{"compound": "Li2In2SiS6", "space_group": "Cc", "method": "DFT (r2SCAN)", "mean phonon frequency (Li) [cm-1]": 265, "mean phonon frequency (In) [cm-1]": 121, "mean phonon frequency (Si) [cm-1]": 406, "mean phonon frequency (S) [cm-1]": 243}
{"compound": "Ba2 Cr1 Nb1 O6", "space_group": "P6_3/mmc", "method": "r2SCAN+U", "mean phonon frequency (Ba) [cm-1]": 109, "mean phonon frequency (Cr) [cm-1]": 313, "mean phonon frequency (Nb) [cm-1]": 254, "mean phonon frequency (O) [cm-1]": 405}
{"compound": "rutile molybdenum dioxide", "space_group": "P4_2/mnm", "method": "r2SCAN+U", "mean phonon frequency (Mo) [cm-1]": 243, "mean phonon frequency (O) [cm-1]": 435}
{"compound": "Ru2 Si1", "space_group": "Pnma", "method": "DFT (r2SCAN)", "mean phonon frequency (Ru) [cm-1]": 188, "mean phonon frequency (Si) [cm-1]": 304}
{"compound": "vacancy-ordered double perovskite cesium hexaiodoplatinate", "method": "r2SCAN+rVV10", "mean phonon frequency (Cs) [cm-1]": 52, "mean phonon frequency (Pt) [cm-1]": 131, "mean phonon frequency (I) [cm-1]": 80}
{"compound": "Cr2 S4 V1", "space_group": "C2/m", "method": "DFT (r2SCAN)", "mean phonon frequency (Cr) [cm-1]": 227, "mean phonon frequency (V) [cm-1]": 203, "mean phonon frequency (S) [cm-1]": 279}
{"compound": "Ba5Ho8Zn4O21", "space_group": "I4/m", "method": "DFT (r2SCAN)", "mean phonon frequency (Ba) [cm-1]": 105, "mean phonon frequency (Ho) [cm-1]": 146, "mean phonon frequency (Zn) [cm-1]": 196, "mean phonon frequency (O) [cm-1]": 375}
{"compound": "Al2 Bi1 Sb1", "space_group": "I-42d", "method": "r2SCAN+rVV10", "mean phonon frequency (Al) [cm-1]": 270, "mean phonon frequency (Bi) [cm-1]": 83, "mean phonon frequency (Sb) [cm-1]": 118}
{"compound": "Ag2 Se2 Sn1 Te1", "space_group": "Cmc2_1", "method": "r2SCAN+rVV10", "mean phonon frequency [cm-1]": 111, "Debye temperature of the mean phonon frequency [K]": 212, "widest phonon gap [cm-1]": 38, "zero point energy [meV/atom]": 20.6, "isochoric specific heat at 298 K [J/(g K)]": 0.234}
{"compound": "Ac1 Na1 S2", "space_group": "I4_1/amd", "method": "r2SCAN+rVV10", "mean phonon frequency (Na) [cm-1]": 129, "mean phonon frequency (Ac) [cm-1]": 88, "mean phonon frequency (S) [cm-1]": 192}
{"compound": "Ge1 Hf1 V1", "space_group": "P4/nmm", "method": "DFT (r2SCAN)", "mean phonon frequency (Hf) [cm-1]": 129, "mean phonon frequency (V) [cm-1]": 241, "mean phonon frequency (Ge) [cm-1]": 211}
{"compound": "Ge3 Pr2 Zn6", "space_group": "P-62m", "method": "DFT (r2SCAN)", "mean phonon frequency (Pr) [cm-1]": 110, "mean phonon frequency (Zn) [cm-1]": 131, "mean phonon frequency (Ge) [cm-1]": 168}
{"compound": "C13H14Cl2CoN2", "space_group": "Imm2", "method": "r2SCAN+rVV10", "mean phonon frequency (N) [cm-1]": 687, "mean phonon frequency (H) [cm-1]": 1688, "mean phonon frequency (Co) [cm-1]": 181, "mean phonon frequency (C) [cm-1]": 858, "mean phonon frequency (Cl) [cm-1]": 149}
{"compound": "tantalum dioxide (TaO2)", "space_group": "Pbca", "method": "DFT (r2SCAN)", "mean phonon frequency [cm-1]": 362, "Debye temperature of the mean phonon frequency [K]": 694, "widest phonon gap [cm-1]": 18, "zero point energy [meV/atom]": 67.2, "isochoric specific heat at 298 K [J/(g K)]": 0.267}
{"compound": "Au2 Ge2 Sr1", "space_group": "I4/mmm", "method": "DFT (r2SCAN)", "mean phonon frequency (Sr) [cm-1]": 106, "mean phonon frequency (Au) [cm-1]": 60, "mean phonon frequency (Ge) [cm-1]": 147}
{"compound": "KNbS2", "space_group": "P63/mmc", "method": "DFT (r2SCAN)", "mean phonon frequency (K) [cm-1]": 143, "mean phonon frequency (Nb) [cm-1]": 211, "mean phonon frequency (S) [cm-1]": 286}
{"compound": "ZrNb3O6", "space_group": "R-3", "method": "DFT (r2SCAN)", "mean phonon frequency (Zr) [cm-1]": 228, "mean phonon frequency (Nb) [cm-1]": 249, "mean phonon frequency (O) [cm-1]": 437}
{"compound": "O12 Pt2 Y5", "space_group": "C2/m", "method": "DFT (r2SCAN)", "mean phonon frequency [cm-1]": 343, "Debye temperature of the mean phonon frequency [K]": 657, "widest phonon gap [cm-1]": 0, "zero point energy [meV/atom]": 63.7, "isochoric specific heat at 298 K [J/(g K)]": 0.361}
{"compound": "defect chalcopyrite manganese thiogallate", "method": "DFT (r2SCAN)", "mean phonon frequency (Mn) [cm-1]": 163, "mean phonon frequency (Ga) [cm-1]": 181, "mean phonon frequency (S) [cm-1]": 259}
{"compound": "ZnCrTiS4", "space_group": "Imma", "method": "DFT (r2SCAN)", "mean phonon frequency [cm-1]": 235, "Debye temperature of the mean phonon frequency [K]": 452, "widest phonon gap [cm-1]": 17, "zero point energy [meV/atom]": 43.8, "isochoric specific heat at 298 K [J/(g K)]": 0.528}
{"compound": "Lu2NiMnO6", "space_group": "P21/c", "method": "r2SCAN+U", "mean phonon frequency (Lu) [cm-1]": 130, "mean phonon frequency (Ni) [cm-1]": 241, "mean phonon frequency (Mn) [cm-1]": 355, "mean phonon frequency (O) [cm-1]": 447}
{"compound": "Cu1 In1 S1 Se1", "space_group": "Cc", "method": "DFT (r2SCAN)", "mean phonon frequency [cm-1]": 162, "Debye temperature of the mean phonon frequency [K]": 311, "widest phonon gap [cm-1]": 52, "zero point energy [meV/atom]": 30.2, "isochoric specific heat at 298 K [J/(g K)]": 0.323}
{"compound": "La2 Ni2 O5", "space_group": "C2/c", "method": "r2SCAN+U", "mean phonon frequency (La) [cm-1]": 127, "mean phonon frequency (Ni) [cm-1]": 254, "mean phonon frequency (O) [cm-1]": 390}
{"compound": "F12 Ni1 Rh2", "space_group": "P-1", "method": "r2SCAN+U+rVV10", "mean phonon frequency (Ni) [cm-1]": 230, "mean phonon frequency (Rh) [cm-1]": 285, "mean phonon frequency (F) [cm-1]": 329}